BaPt2BiAs (No. 11)
functional: DFT (r2SCAN)
Pt–As nearest-neighbor distance: 2.44 angstrom
Pt–Bi nearest-neighbor distance: 2.78 angstrom
Ba–Pt nearest-neighbor distance: 3.14 angstrom

La2Pt6AlSi (No. 59)
functional: DFT (r2SCAN)
Pt–Si nearest-neighbor distance: 2.41 angstrom
Pt–Al nearest-neighbor distance: 2.49 angstrom
La–Pt nearest-neighbor distance: 3.10 angstrom

CaZrPt (No. 129)
functional: DFT (r2SCAN)
Zr–Pt nearest-neighbor distance: 2.69 angstrom
Ca–Pt nearest-neighbor distance: 3.05 angstrom

Hf3Zn4Al2 (No. 12)
functional: DFT (r2SCAN)
closest Zn–Zn contact distance: 2.46 angstrom
Zn–Al nearest-neighbor distance: 2.49 angstrom
Hf–Zn nearest-neighbor distance: 2.89 angstrom

Ru3Rh (P63/mmc)
functional: DFT (r2SCAN)
closest Ru–Ru contact distance: 2.64 angstrom
Ru–Rh nearest-neighbor distance: 2.65 angstrom

Fe2Zn5 (P4/mbm)
functional: DFT (r2SCAN)
closest Fe–Fe contact distance: 2.57 angstrom
closest Zn–Zn contact distance: 2.57 angstrom

Tl2Cu3(SeO3)4 (No. 2)
functional: r2SCAN+U
Se–O nearest-neighbor distance: 1.64 angstrom
Cu–O nearest-neighbor distance: 1.92 angstrom
Tl–O nearest-neighbor distance: 2.78 angstrom

PdPtBr5 (No. 12)
functional: r2SCAN+rVV10
Pd–Br nearest-neighbor distance: 2.45 angstrom
Pt–Br nearest-neighbor distance: 2.47 angstrom